First-principles data

formula; space group; method; result
Ba2VO4; I4/mmm, No. 139; r²SCAN+U; "electric field gradient (EFG) Vzz at barium nuclei -1.68 ×10²¹ V/m²; quadrupole asymmetry parameter for barium 0.00; magnitude of CQ(Ba) 9.60 MHz; highest Ba NQR frequency 4.80 MHz; electric field gradient (EFG) Vzz at vanadium nuclei 1.22 ×10²¹ V/m²; quadrupole asymmetry parameter for vanadium 0.00"
Sr2PdPt3In4; P-4m2; DFT (r2SCAN); "imaginary part of the interband dielectric function at 0.5 eV 88; imaginary part of the interband dielectric function at 0.75 eV 53; imaginary part of the interband dielectric function at 1 eV 38; imaginary part of the interband dielectric function at 1.25 eV 23; imaginary part of the interband dielectric function at 1.5 eV 17; imaginary part of the interband dielectric function at 2 eV 12"
Ba3Ag8Zn3; Immm, No. 71; DFT (r2SCAN); "mean Ba Bader volume 26.8 Å³; mean Ag Bader volume 24.3 Å³; mean Zn Bader volume 19.2 Å³"
CaCo5Ge3; Cmcm, No. 63; DFT (r2SCAN); "plasma frequency 2.97 eV; rms band velocity at the Fermi level 3.22 ×10⁵ m/s; ρλ 20.2 ×10⁻¹⁶ Ω m²; ωp,min 2.15 eV; highest plasma frequency ωp in any direction 3.96 eV; ρ0λ along the best axis 10.8 ×10⁻¹⁶ Ω m²"